Calculated properties

Crystal	Symmetry	Functional	Result
cubic Ag7Sb	Fm-3m	r²SCAN	electrons per atom (filled shells, Ag 4d) 9.9; band centre from the Fermi level (filled shells, Ag 4d) -4.94 eV; electrons per atom (filled shells, Sb 5s) 1.8; band centre from the Fermi level (filled shells, Sb 5s) -9.65 eV; electrons per atom (filled shells, Sb 5p) 3.8; band centre from the Fermi level (filled shells, Sb 5p) -3.98 eV
triclinic C25H28N2O12S2	P1	r2SCAN+rVV10	electrons per atom (filled shells, N 2p) 3.9; band centre from the valence band top (filled shells, N 2p) -4.78 eV; electrons per atom (filled shells, S 3p) 1.5; band centre from the valence band top (filled shells, S 3p) -7.17 eV
tetragonal Ag2EuKTe4	P4mm	r2SCAN+rVV10	electrons per atom (filled shells, K 3p) 6.0; band centre from the Fermi level (filled shells, K 3p) -14.22 eV; electrons per atom (filled shells, Ag 4d) 9.9; band centre from the Fermi level (filled shells, Ag 4d) -4.34 eV; electrons per atom (filled shells, Eu 5d) 1.7; electrons per atom (filled shells, Eu 4f) 6.8
tetragonal Ag2BaBS4	I-42m	r²SCAN	electrons per atom (filled shells, Ag 4d) 9.7; band centre from the Fermi level (filled shells, Ag 4d) -3.80 eV; electrons per atom (filled shells, Ba 5p) 6.0; band centre from the Fermi level (filled shells, Ba 5p) -12.23 eV; electrons per atom (filled shells, B 2p) 2.3; electrons per atom (filled shells, S 3p) 4.8
monoclinic C10H14Cl6S2Sb2	P2_1/c	r2SCAN+rVV10	electrons per atom (filled shells, S 3p) 4.3; band centre from the valence band top (filled shells, S 3p) -2.69 eV; electrons per atom (filled shells, Cl 3p) 5.4; band centre from the valence band top (filled shells, Cl 3p) -2.30 eV
monoclinic Cs6H2ClF3	C2/m	r2SCAN+rVV10	electrons per atom (filled shells, F 2p) 5.9; band centre from the valence band top (filled shells, F 2p) -3.04 eV
YNi2Cu3	P6/mmm	r²SCAN	electrons per atom (filled shells, Y 4d) 2.2; band centre from the Fermi level (filled shells, Y 4d) -2.89 eV; electrons per atom (filled shells, Ni 3d) 9.0; band centre from the Fermi level (filled shells, Ni 3d) -1.59 eV; electrons per atom (filled shells, Cu 3d) 9.7; band centre from the Fermi level (filled shells, Cu 3d) -3.32 eV
orthorhombic Ir3Nb2Ti	Cmmm	r²SCAN	electrons per atom (filled shells, Ti 3d) 2.8; band centre from the Fermi level (filled shells, Ti 3d) -2.76 eV; electrons per atom (filled shells, Nb 4d) 4.2; band centre from the Fermi level (filled shells, Nb 4d) -2.90 eV; electrons per atom (filled shells, Ir 5d) 7.9; band centre from the Fermi level (filled shells, Ir 5d) -3.47 eV
triclinic NpB12H12	P1	r²SCAN	electrons per atom (filled shells, Np 6d) 1.2; band centre from the valence band top (filled shells, Np 6d) -7.37 eV; electrons per atom (filled shells, Np 5f) 4.7; band centre from the valence band top (filled shells, Np 5f) -0.99 eV; electrons per atom (filled shells, B 2p) 2.3; band centre from the valence band top (filled shells, B 2p) -7.50 eV
Na2HgMnBr6	R3	r2SCAN+U+rVV10	electrons per atom (filled shells, Hg 5d) 10; band centre from the valence band top (filled shells, Hg 5d) -5.90 eV; electrons per atom (filled shells, Mn 3d) 5.2; band centre from the valence band top (filled shells, Mn 3d) -3.33 eV; electrons per atom (filled shells, Br 4p) 5.6; band centre from the valence band top (filled shells, Br 4p) -1.80 eV
orthorhombic Sn2MnY	Pbam	r²SCAN	electrons per atom (filled shells, Sn 5p) 3.0; band centre from the Fermi level (filled shells, Sn 5p) -2.69 eV
monoclinic MoTa5	P2/m	r²SCAN	electrons per atom (filled shells, Ta 5d) 4.0; band centre from the Fermi level (filled shells, Ta 5d) -1.84 eV; electrons per atom (filled shells, Mo 4d) 5.3; band centre from the Fermi level (filled shells, Mo 4d) -2.04 eV
triclinic C16H20Br4CdN6O8	P-1	r2SCAN+rVV10	electrons per atom (filled shells, N 2p) 3.4; band centre from the valence band top (filled shells, N 2p) -4.70 eV; electrons per atom (filled shells, H 1s) 0.6; band centre from the valence band top (filled shells, H 1s) -5.89 eV; electrons per atom (filled shells, Br 4p) 5.0; band centre from the valence band top (filled shells, Br 4p) -2.32 eV
tetragonal Bi2PtRuZr2	I-42d	r²SCAN	electrons per atom (filled shells, Bi 6s) 1.6; band centre from the valence band top (filled shells, Bi 6s) -11.45 eV; electrons per atom (filled shells, Bi 6p) 3.5; band centre from the valence band top (filled shells, Bi 6p) -3.22 eV
Sc2RhSn6	Cmmm	r²SCAN	electrons per atom (filled shells, Sc 3d) 1.9; band centre from the Fermi level (filled shells, Sc 3d) -1.63 eV; electrons per atom (filled shells, Rh 4d) 8.5; band centre from the Fermi level (filled shells, Rh 4d) -2.62 eV; electrons per atom (filled shells, Sn 5s) 1.4; band centre from the Fermi level (filled shells, Sn 5s) -7.42 eV
monoclinic ZnRh2Y2	C2/c	r²SCAN	electrons per atom (filled shells, Y 4d) 2.0; band centre from the Fermi level (filled shells, Y 4d) -2.36 eV; electrons per atom (filled shells, Rh 4d) 8.5; band centre from the Fermi level (filled shells, Rh 4d) -2.40 eV; electrons per atom (filled shells, Zn 3d) 9.9; band centre from the Fermi level (filled shells, Zn 3d) -7.16 eV